Computed values

Within ωB97M-V//r²SCAN+rVV10 with a CCSD(T) cluster correction, the reaction O-H* + SiH3(NiPr2) → O-SiH3* + HNiPr2 (first ligand exchange) on OH/H-terminated Ge(100)-(2×1), one of each per dimer, with all OH groups on the same side of the dimer row (surface supercell of 1.28 nm²) (remark: not checked against measurements; includes a rearrangement after desorption; the by-product is still bonded) is found to have a desorption energy E_des (gaseous product) of -0.16 eV.

Within LDA, polar orthorhombic (Pca21) Hf0.5Zr0.5O2 with Sc on 12.5% of the cation sites and compensating vacancies on 3.12% of the O sites (stress-free, one quasi-random Hf14Zr14Sc4O62 cell) (remark: the polar phase is strongly distorted) is found to have an εr^S (static, mean) of 28.1, a static dielectric tensor component ε11 at fixed strain, with 1 along the long axis a of 21.6, a clamped static relative permittivity along b of 27.1 and a static k value along the polar c axis at fixed strain of 35.7.

Within r²SCAN+rVV10, a parallel bilayer of InSe with its upper layer shifted 5/12 of the cell's long diagonal from AbbA AbbA stacking (at +1% biaxial strain, sites lettered from the bottom, anions in capitals, AbbA BccB is at 1/3) (remark: not checked against measurements) is found to have an energy difference ΔE from the AbbA BccB stacking order of 11.56 meV per unit cell, an interlayer spacing d (between the facing atomic planes) of 3.180 Å and an electrostatic potential offset between vacuum plateaus (top minus bottom) of 2.7 mV.

Within HSE06 on r²SCAN geometries, an O atom (bonded to 2 Ga and 1 Zn at 1.80 to 2.02 Å) in amorphous gallium-zinc oxide (2:1 Ga:Zn) (pristine, quenched model 1) (remark: such values missed their lab check; a learned potential made the glass) is found to have an electric quadrupole coupling constant C_Q of the O-17 nucleus of 5.02 MHz.

Within PBE0-D3(BJ), the gas-phase reaction Al(C2H5)2(hfac) → AlH(C2H5)(hfac) + C2H4 (hfac: hexafluoroacetylacetonate) is found to have a ν_imag of the transition state (magnitude) of 630 cm^-1, a C-H bond length in the transition state (breaking bond) of 1.617 Å, an Al-C bond length in the transition state (breaking bond) of 2.206 Å and an Al···H distance in the TS geometry (bond making) of 1.682 Å.

Within rev-vdW-DF2//r²SCAN+rVV10, the reaction Mg(TMEDA)* + 2 Cl* → Mg vacancy + MgCl2(TMEDA)(g) (TMEDA = tetramethylethylenediamine) at a top Mg atom (originally bonded to 5 Cl) on MgCl2(10-14) surface (cell area 1.56 nm²) (remark: not checked against measurements) is found to have a desorption energy of the etching product of 2.35 eV.

Within harmonic transition-state theory on rev-vdW-DF2, the dissociation of adsorbed BHBr2 into adsorbed BBr2 and H on W(110) (remark: this method missed its lab check on barriers) is found to have a log10 of the rate constant of the forward reaction in s⁻¹ at 200 °C of 9.2, a log10 of the rate constant of the forward reaction in s⁻¹ at 300 °C of 10.0, a log10 of the rate constant of the forward reaction in s⁻¹ at 400 °C of 10.6, a log10 of the site-normalized backward rate constant in s⁻¹ at unit coverages, 300 °C of 9.9 and a log10 of the reaction probability per incident gas molecule at 300 °C of 0.0.

H2O adsorbed on a full inhibitor layer of 3-hexyne (bound by hexyne + H* → C6H11*; 2.5 per nm²) on OH-terminated amorphous HfO2 (6.7 OH nm⁻²) (supercell area of 1.19 nm²) was studied in transition-state theory on HSE06-D3(BJ)//r²SCAN+rVV10 (remark: r2SCAN+rVV10 missed its lab check on layers' densities and losses; one patch of a glass that a learned potential made), where its Arrhenius parameter Ea of molecular desorption at 250 °C equals 0.78 eV, its log10[k_des,mol (s⁻¹)] at 150 °C equals 7.3, its log10[k_des,mol (s⁻¹)] at 250 °C equals 9.0, its log10[k_des,mol (s⁻¹)] at 350 °C equals 10.2 and its log10[k_des,mol (s⁻¹)] at 450 °C equals 11.1.

substitutional vanadium at the Hf site in free-standing monolayer 1T-HfSe2 was studied in r²SCAN+rVV10 + SOC (remark: a shallow level, mostly set by the cell's size; depends on the cell's size; such values missed their lab check), where its (0/−1) acceptor level above the valence band equals 0.17 eV, its (0/−1) acceptor level below the conduction band equals 0.61 eV and its ε(0/-1) vs. vacuum equals -5.54 eV.

Within RPBE on rescaled r²SCAN geometries, Cl trapped at a vacancy of Au in AuAl2 (purple plague) [Fm-3m] (chlorine with 8 Al in its first coordination shell) (remark: not checked against measurements; it has a very soft mode at the vacancy, so its vibrations are rough) is found to have a Cl–vacancy binding energy (relative to interstitial Cl, positive for attraction, with r2SCAN ZPE correction) of 2.34 eV.

one Pt atom on free-standing graphene with a single C vacancy, at 6% biaxial tension was studied in HSE06+rVV10 on r²SCAN+rVV10 geometries (remark: the same calculation in r2SCAN+rVV10 missed its lab check), where its adsorption energy at the most stable site, relative to the isolated atom (positive = bound) equals 8.59 eV, its ETS (through-sheet penetration, free atom = 0) equals -7.57 eV, its energy of the lowest-energy site referenced to the adatom on the pristine sheet equals -6.46 eV and its energy change from an adatom on the pristine sheet to the transition state for crossing the sheet equals -5.44 eV.

An N atom (in C6H19AlN3; bonded to H, 2 C and Al; donating an H bond to O) of reacted Al(NMe2)3 (turned into C6H19AlN3 (with H from the slab, on Al and O)) on amorphous Al2O3 with a surface OH density of 7.2 nm⁻² (at a coverage of 0.90/nm²) was studied in r²SCAN ΔSCF on r²SCAN+rVV10 geometries (remark: not checked against measurements; one small patch, and a learned potential made the glass; the surface is metastable, as it has a lower form; other products may be lower), where its Eb(N 1s) − Eb(1s of N bonded to 2 C and Al in gaseous Al(NMe2)3) equals 2.52 eV, its initial-state part of the N 1s shift (relative to N bonded to 2 C and Al in gaseous Al(NMe2)3) equals 2.95 eV and its final-state (screening) part of the N 1s shift (relative to N bonded to 2 C and Al in gaseous Al(NMe2)3) equals -0.43 eV.

Al in place of Hf at the 180° domain wall on (010) in polar orthorhombic (Pca21) HfO2 (with the tetragonal pattern kept and the polar layers in register, charge -1, defect at (0, 0, 0) of the non-polar parent's cell, one defect per 53 Å² of wall, wall moving with oxygen staying in its cation tetrahedron) was studied in HSE06 on r²SCAN+rVV10 geometries (remark: not checked against measurements), where its domain-wall motion barrier without the defect, for the same wall area equals 0.254 eV.

Pca2₁ HfO2 with 12.5% Ce on the cation sites ((001)-oriented film at 0% biaxial strain, single Hf28Ce4O64 special quasirandom structure) was studied in r²SCAN+rVV10, where its Z*(Ce), mean equals 5.49 e, its Z*(Hf), mean equals 5.27 e and its Z*(O), mean equals -2.65 e.

Within r²SCAN-D4//ωB97X-D3(BJ), the formation of the IrI2⁺/I⁻ ion pair in electron collisions with free IrI3 molecules (remark: not checked against measurements; a ground state's spin is unsure) is found to have a thermodynamic threshold energy at 0 K of 7.40 eV.

Within ωB97M-V//ωB97X-D3(BJ), the gas-phase dissociative electron attachment e⁻ + SnMe2Et → SnMeEt + CH3⁻ (remark: not checked against measurements) is found to have a thermodynamic threshold energy at 0 K of 1.63 eV.